First-principles data

| compound | symmetry | functional | net magnetic moment μ [μB/atom] |
|---|---|---|---|
| RbAmW2O8 | C2/c | r²SCAN | 0.0 |
| Tl3UNp2Te6 | C2/m | r²SCAN+rVV10 | 0.9 |
| CuAlAsO | P4/nmm | r²SCAN | 0.0 |
| Sr3Ce2NpN6 | C2/m | r²SCAN | 0.2 |
| C18H14MnN8O4 | P-1 | r²SCAN+rVV10 | 0.1 |
| Tl2USnTe4 | P2/m | r²SCAN+rVV10 | 0.0 |
| Ti2MnIn | P4/mmm | r²SCAN | 0.0 |
| CrTaO4 | I41md | r²SCAN+U | 0.0 |